Crystal & Symmetry & System & Theory & Remark & Result \\
\hline
Ag2CuSn & Pmn2_1 & - & SevenNet-0 (machine-learned potential) & without LO-TO splitting & ω_max(Γ) 160 cm-1 \\
Ba4HfZrTi2O12 & I4/mmm & +1% biaxial strain in the (001) plane & DFT (PBEsol) & - & a 8.217 Å; unit-cell edge length c 8.155 Å; mass density 6.676 g cm⁻³; average nearest-neighbor distance 2.187 Å; shortest Zr–neighbor distance in the first coordination shell 2.047 Å; longest center-to-vertex distance in the Zr coordination polyhedron 2.120 Å \\